First-principles data

RPBE on r2SCAN geometries predicts that vacancy-assisted rhodium migration in cubic AlIr in Pm-3m (Ir-site substitutional–vacancy pair, vacancy also on the Ir site) (remark: not checked against measurements; an upper bound; activation energies built on it missed their lab check) has a migration barrier (in all three dimensions) of 4.44 eV and a top of the highest hop in which the guest moves (above the lowest guest-vacancy pair) of 4.23 eV. r²SCAN gives diffusion of the interstitial N along the coincidence interface of IrAl(110) with O-terminated α-quartz SiO2(0001) (domain-matched at 10:6 surface unit cells, 0° twist, SiO2 carrying strains of 1.4% and -0.6%) (remark: this method missed its lab check; an idealized interface) a migration barrier (along [001]) of 2.21 eV, a migration barrier (along [1-10]) of 2.08 eV, a migration barrier in the easiest direction minus the bulk's of 1.60 eV and a migration barrier in the easiest direction minus the bulk's, plus the segregation energy of -1.96 eV.